First-principles data

r2SCAN run on InGdCs2O4 (P2_1) finished: theoretical density = 5.48 g/cm³, decomposition energy (negative if stable) = 45 meV atom⁻¹, atomization energy per atom = 4.60 eV per atom
r2SCAN run on CrVB8 (P2/m) finished: theoretical density = 4.17 g/cm³, decomposition energy (negative if stable) = 77 meV atom⁻¹, atomization energy per atom = 6.06 eV per atom, total density of states (TDOS) at E_F = 0.21 per eV per atom
r²SCAN+U run on MnCrO4H (Pc) finished: theoretical density = 4.84 g/cm³, decomposition energy (negative if stable) = 7 meV atom⁻¹
PBE run on IrPtF8 (P2_1) finished: theoretical density = 5.13 g/cm³, decomposition energy (negative if stable) = 36 meV atom⁻¹, atomization energy per atom = 3.54 eV per atom
r2SCAN run on TaTlF6 (Fm-3m) finished: theoretical density = 3.95 g/cm³, atomization energy per atom = 5.09 eV per atom
r2SCAN run on Co2VB4 (P4_2/mmc) finished: theoretical density = 6.56 g/cm³, decomposition energy (negative if stable) = -5 meV atom⁻¹, atomization energy per atom = 6.07 eV per atom, total density of states (TDOS) at E_F = 0.32 per eV per atom
r²SCAN+rVV10 run on NiVSb2 (P-3m1) finished: theoretical density = 7.77 g/cm³, atomization energy per atom = 4.06 eV per atom, total density of states (TDOS) at E_F = 0.66 per eV per atom
r²SCAN+U run on CoCsF4 (P4/mmm) finished: theoretical density = 4.49 g/cm³, decomposition energy (negative if stable) = 8 meV atom⁻¹
r²SCAN+rVV10 run on CrCu2Se4 (P-42m) finished: theoretical density = 5.27 g/cm³, decomposition energy (negative if stable) = 144 meV atom⁻¹, atomization energy per atom = 3.55 eV per atom
r²SCAN+rVV10 run on CoTiO5H3 (P1) finished: theoretical density = 3.76 g/cm³, decomposition energy (negative if stable) = 65 meV atom⁻¹, atomization energy per atom = 4.90 eV per atom
PBE run on CuS (cupric sulfide) (P6_522) finished: theoretical density = 5.03 g/cm³, decomposition energy (negative if stable) = 130 meV atom⁻¹, atomization energy per atom = 3.36 eV per atom, total density of states (TDOS) at E_F = 0.49 per eV per atom; vs experiment: CuS (P63/mmc): cohesive energy = 670.2 kJ/mol (298 K); CuS (covellite, P63/mmc): density = 4.7 g/cm³
PBE run on PtCuAsS2 (Cmc2_1) finished: theoretical density = 7.37 g/cm³, decomposition energy (negative if stable) = -43 meV atom⁻¹, atomization energy per atom = 4.02 eV per atom, total density of states (TDOS) at E_F = 0.07 per eV per atom; vs experiment: PtCuAsS2 (daomanite, Ama2): density = 7.57 g/cm³
r2SCAN run on OsTiLaO6 (P4_2/m) finished: theoretical density = 6.76 g/cm³, atomization energy per atom = 6.35 eV per atom
PBE run on AlGaLi2S4 (Pc) finished: theoretical density = 2.43 g/cm³, decomposition energy (negative if stable) = 1 meV atom⁻¹, atomization energy per atom = 3.86 eV per atom
PBE run on Cu3B4S8 (P-4) finished: theoretical density = 3.66 g/cm³, decomposition energy (negative if stable) = 23 meV atom⁻¹, atomization energy per atom = 4.34 eV per atom, total density of states (TDOS) at E_F = 0.46 per eV per atom
r2SCAN run on Zn4Ni2La13 (Immm) finished: theoretical density = 6.20 g/cm³, decomposition energy (negative if stable) = 84 meV atom⁻¹, atomization energy per atom = 3.63 eV per atom, total density of states (TDOS) at E_F = 1.15 per eV per atom
r²SCAN+rVV10 run on NbTl3Po4 (I-43m) finished: theoretical density = 8.67 g/cm³, decomposition energy (negative if stable) = 62 meV atom⁻¹, atomization energy per atom = 3.14 eV per atom
PBE run on CaB2O2F4 (Fdd2) finished: theoretical density = 2.78 g/cm³, atomization energy per atom = 5.85 eV per atom
r2SCAN run on MnW2B2 (P4/mbm) finished: theoretical density = 13.91 g/cm³, decomposition energy (negative if stable) = -55 meV atom⁻¹, atomization energy per atom = 6.74 eV per atom, total density of states (TDOS) at E_F = 0.33 per eV per atom
PBE run on Au2K2TeS (P-62m) finished: theoretical density = 5.49 g/cm³, decomposition energy (negative if stable) = 54 meV atom⁻¹, atomization energy per atom = 2.90 eV per atom, total density of states (TDOS) at E_F = 0.018 per eV per atom
r²SCAN+rVV10 run on HgIBr (Cm) finished: theoretical density = 6.31 g/cm³, decomposition energy (negative if stable) = 11 meV atom⁻¹, atomization energy per atom = 1.65 eV per atom
r²SCAN+rVV10 run on Nb9Se (P2_1/m) finished: theoretical density = 8.53 g/cm³, decomposition energy (negative if stable) = 22 meV atom⁻¹, atomization energy per atom = 6.53 eV per atom, total density of states (TDOS) at E_F = 0.88 per eV per atom
r2SCAN run on AlLiNa2F6 (P2_1/c) finished: theoretical density = 3.12 g/cm³, decomposition energy (negative if stable) = 0 meV atom⁻¹, atomization energy per atom = 4.70 eV per atom
r2SCAN run on LiAu2 (Fd-3m) finished: theoretical density = 11.56 g/cm³, atomization energy per atom = 3.14 eV per atom, total density of states (TDOS) at E_F = 0.28 per eV per atom